Simulation summary

| compound | system | functional | remark | initial-state O 1s core-level binding energy shift relative to the O average in the defect-free film [eV] | change in the atom's initial-state O 1s binding energy on introducing the defect [eV] |
|---|---|---|---|---|---|
| InGaZnO$_{4}$ quenched into the amorphous state at 3 K ps⁻¹ | O atom (bonded to 3 In and 1 Ga; 4.00 Å from the defect) at interstitial H (charge -1; as H on metal; nearest metals Ga at 1.7 Å, Zn at 1.9 Å, Ga at 2.4 Å, Ga at 2.6 Å and Ga at 3.2 Å) | r2SCAN meta-GGA | not checked against measurements; a learned potential made the glass; usually not the lowest form at this charge; without the cell's charged background, about 0.2 eV higher per unit of positive charge; with the core hole its sign may differ | 0.82 | -0.03 |